First-principles data

InPtCa2 (P4/mmm) by rev-vdW-DF2 (remark: without LO-TO splitting) → highest zone-center phonon 226 cm⁻¹
Pb3MgO4 (P-43m) by HSE06 (remark: without LO-TO splitting) → highest zone-center phonon 453 cm⁻¹
Ru3Pt2Ni (P4/mmm), +1.5% biaxial strain in the (100) plane by HSE06 (remark: without LO-TO splitting) → highest zone-center phonon 248 cm⁻¹
VWTa4 (P4/mmm) by r²SCAN (remark: without LO-TO splitting) → highest zone-center phonon 219 cm⁻¹
SrTaP2O8 (C2/m), +2% biaxial strain in the (001) plane, other dimensions held by r²SCAN (remark: without LO-TO splitting) → highest zone-center phonon 1187 cm⁻¹
CaAuCu (Imm2) by PET-OMAD-S (machine-learned potential) (remark: without LO-TO splitting) → highest zone-center phonon 207 cm⁻¹
Bi2O2Se (I4/mmm), +2.4% shear strain between [100] and [001] by r²SCAN (remark: without LO-TO splitting) → highest zone-center phonon 436 cm⁻¹
CoAgSn4 (P4/mmm), on the lattice of CoCuSn4 by r²SCAN (remark: without LO-TO splitting) → highest zone-center phonon 201 cm⁻¹